Computed values

zinc oxide, Pb on the Zn site (Pb_Zn), charge state 0, orientational average; PBEsol (partly with r2SCAN force constants) + T-matrix and Boltzmann transport (remark: the same calculation in r2SCAN missed its lab check); defect density required to reduce the lattice thermal conductivity by 10% at 300 K: 4.9e+18 cm^-3; defect density required to reduce the lattice thermal conductivity by 50% at 300 K: 1.2e+20 cm^-3
cubic rhodium (Fm-3m, no. 225), kink in a ledge lying along [1-10] on the (110) surface plane, non-reconstructed (10 11 -2) vicinal slab, 10.7 Å kink separation, 9.9 Å terrace width, mean for 7-coordinate rhodium atoms counting bonds up to 3.20 Å; GGA-PBEsol; outward relaxation perpendicular to the vicinal surface relative to the bulk-terminated position: -0.12 Å; average relative bond-length change Δd/d_bulk: -2.0 %; occupied d-band center relative to the Fermi level: -2.36 eV
cubic boron arsenide (F-43m, no. 216), under equibiaxial tensile strain in the (111) plane, relaxed along the normal; RPBE (remark: not checked against measurements); theoretical biaxial strength at the first true-stress peak: 24.2 GPa; biaxial engineering strain at peak stress: 18 %
the aqueous cleavage of the Ti-O bond of Ti(OH)F2-OTi(OH)3 (a cluster model of TiO2) by HF with H3O⁺, 3 further explicit waters, etchant at 1 mol/L, its parts already together, a path on which the metal first binds the new group; ωB97M-V/C-PCM//B3LYP-D4 (remark: this method missed its lab check; the metal has fewer neighbors than in many solids, so may react far more easily than its film; the metal may hold too few waters; ωB97M-V's barriers on metals are below measured ones; forms with a further bridge, which can be much lower, were left out); Δ‡G at 25 °C (greatest increase from the reactants or any preceding local minimum): 63.7 kJ mol⁻¹; log₁₀(k_TST/s⁻¹) per bond (25 °C, [preassociated etchant] = 1 M): 1.6